DD-PBE0 on HSE06 geometries run on corundum (aluminum oxide), Cd_Al defect, charge +1, spin 1, about C3 symmetry, nucleus: Al with 6 O at 1.84 to 2.01 Å, 2.01 Å from the atom with the most spin finished: e²qQ/h of ²⁷Al = 4.88 MHz, net unpaired spin inside the atomic Voronoi polyhedron = -0.008 electrons
r²SCAN on HSE06 geometries run on aluminum nitride (AlN), nearest-neighbor Be_Al–Li_Al pair, charge -1, spin 1, about C1 symmetry, nucleus: Al with 4 N at 1.85 to 1.92 Å, 3.09 Å from the atom with the most spin (remark: the sign means little, as η is near 1) finished: e²qQ/h of ²⁷Al = 6.23 MHz